Calculated properties

TaTi3 (space group Fm-3m, no. 225) by GGA-PBE -> elastic stiffness coefficient c11 133.6 GPa, elastic stiffness coefficient c12 119.4 GPa, elastic stiffness coefficient c44 35.07 GPa, ν_VRH 0.428
HfGeTi2O8 (space group Pmm2), -3% biaxial strain in the (001) plane by SCAN -> effective mass of electrons 3.74 mₑ
RbCuAlN2 (space group P-4m2, no. 115) by PET-OMat-S (machine-learned potential) -> volume per atom 17 Å³ per atom
TiZrTaSe6, 2D form by GGA-PBE -> ⟨dNN⟩ 2.606 Å, separation of the outermost nuclei along the surface normal 3.201 Å, a-axis lattice constant 6.257 Å, mean Ti-site bond distance (CN = 6) 2.594 Å
CaSrTi2O6 (space group Amm2, no. 38), -1% biaxial strain in the (001) plane by r2SCAN meta-GGA -> a-axis lattice constant 7.657 Å, b-axis lattice constant 5.441 Å, lattice constant c 5.582 Å, calculated density 4.562 g/cm^3, ⟨dNN⟩ 2.009 Å, minimum first-shell coordination distance d_min of Ti 1.857 Å
LaScO3 (space group P3m1, no. 156) by SevenNet-l3i5 (machine-learned potential) (remark: without LO-TO splitting) -> highest optical phonon frequency at Γ 559 cm-1
Pb4SeSTe2 (space group P4/mmm, no. 123), +4.5% shear strain between [001] and [110] by r2SCAN meta-GGA -> E_strained − E_unstrained 3.372 meV/atom, shearing stress 0.756 GPa
1T-SnSe2, +3% biaxial strain in the (0001) plane by PBE+D3(BJ) -> E_strained − E_unstrained 14.03 meV/atom, mean in-plane normal stress in the tension-positive convention 2.729 GPa
Pd2TeSeS2 (space group P21, no. 4), at 2 GPa by rVV10 -> near-Fermi-level density of states (DOS, window half-width ≈ 0.4 eV) 0.384 states/eV per atom
Sc2YN3 (space group Immm, no. 71) by DFT-LDA (remark: without LO-TO splitting) -> highest optical phonon frequency at Γ 560 cm-1
CdZnS2 (space group P63mc, no. 186), -1% biaxial strain in the (10-10) plane by GGA-PBEsol (remark: without LO-TO splitting) -> highest optical phonon frequency at Γ 343 cm-1
Co4SiGe3 (space group Cm, no. 8) by r²SCAN+rVV10 -> near-Fermi-level density of states (DOS, window half-width ≈ 0.2 eV) 0.463 states/eV per atom
NbMoCo2Si2 (space group Pmn21, no. 31) by MACE-MPA-0 (machine-learned potential) -> minimum optical phonon frequency ω_min at the Γ point (imaginary modes negative) 127.5 cm-1
TaMnNiAl (space group F-43m) by PET-OMat-S (machine-learned potential) -> isotropic aggregate VP 5.318 km s⁻¹, shear sound speed (polycrystalline) 2.600 km s⁻¹, Debye temperature derived from elastic moduli 366.1 K
LuNi5 (space group P6/mmm, no. 191), +2.25% shear strain between [0001] and [11-20] by RPBE -> magnetic moment 0.3 μB/atom
SrTi2GeO6 (space group P4/mmm, no. 123), at 2 GPa by GGA-PBEsol (remark: doubtful) -> harmonic average of the effective mass of holes over crystal directions 1.262 mₑ
InAl2N2As (space group Imm2, no. 44) by PET-OMat-S (machine-learned potential) -> ΔHf -0.6 eV atom⁻¹
Hf2TiMoSi4 (space group Pmmm, no. 47), at 12 GPa by r2SCAN meta-GGA -> a-axis lattice constant 3.617 Å, b-axis lattice constant 4.371 Å, lattice constant c 7.419 Å, calculated density 8.679 g/cm^3, ⟨dNN⟩ 2.559 Å
NaAgCl2 (space group P4/mmm), +2.4% biaxial strain in the (110) plane by GGA-PBE -> average high-frequency dielectric constant 3.811, long-wavelength index of refraction (isotropic average) 1.952
ThCo2H2 (space group P6/mmm, no. 191) by GGA-PBEsol (remark: without LO-TO splitting) -> highest optical phonon frequency at Γ 1176 cm-1
γ-WO3, at 4 GPa by GGA-PBE -> longest O–X distance (X = first-shell neighbor) 2.102 Å, (V − V0)/V0 -7.908 %
Hf3S5Te, 2D form, +3% biaxial strain in its plane by HSE06@PBE -> calculated bandgap energy 2.1 eV
C40 TaSi2 by GGA-PBEsol -> calculated density 9.185 g/cm^3, ⟨dNN⟩ 2.564 Å, a-axis lattice constant 4.762 Å, lattice constant c 6.549 Å, closest interatomic contact involving tantalum 2.597 Å; vs experiment: density 9.07 g/cm³ (hexagonal, X-ray density), a = 4.78, c = 6.564 Å (hexagonal)
CuAgAl2Se4 (space group I-4, no. 82), -2% biaxial strain in the (001) plane by MACE-MPA-0+D3(BJ) (machine-learned potential) -> volume per atom 23 Å³ per atom
Pt3PdGe2Si2 (space group Pm, no. 6), +1.6% uniaxial strain along [001], other dimensions held by r2SCAN meta-GGA -> ⟨dNN⟩ 2.440 Å, minimum first-shell coordination distance d_min of Ge 2.492 Å, longest Ge–X distance (X = first-shell neighbor) 2.972 Å
K2TaBiO6 (space group P4/mmm) by MACE-MPA-0 (machine-learned potential) -> GH 80.12 GPa, Hill-averaged Young's modulus 193.7 GPa, ν_VRH 0.209, isotropic aggregate VP 5.761 km s⁻¹, shear sound speed (polycrystalline) 3.495 km s⁻¹, Debye temperature derived from elastic moduli 473.9 K
CsCl-type IrAl, at 4 GPa by r2SCAN meta-GGA -> volume per atom 13 Å³ per atom
Ni7Au (space group Fm-3m, no. 225) by GGA-PBEsol -> a-axis lattice constant 7.121 Å, calculated density 11.18 g/cm^3, ⟨dNN⟩ 2.518 Å, minimum first-shell coordination distance d_min of Ni 2.518 Å, longest Ni–X distance (X = first-shell neighbor) 2.518 Å
Hf2TiVN4 (space group P2/m, no. 10), -1.6% biaxial strain in the (001) plane by GGA-PBE -> near-Fermi-level density of states (DOS, window half-width ≈ 0.4 eV) 0.368 states/eV per atom, largest local magnetic moment (spin contribution) 1.114 μB, E_strained − E_unstrained 8.492 meV/atom, mean in-plane normal stress in the tension-positive convention -8.215 GPa
In3P2As (space group I-4m2, no. 119) by GGA-PBEsol (remark: doubtful: the gap is so narrow that the bands may be inverted) -> effective mass of electrons 0.02 mₑ
Ta2MoN3 (space group P-6, no. 174) by GGA-PBEsol -> ΔHf -1.0 eV atom⁻¹
CuTe2I (space group P21/c, no. 14), +2.25% shear strain between [001] and [010] by r2SCAN meta-GGA (remark: doubtful) -> effective mass of electrons 0.74 mₑ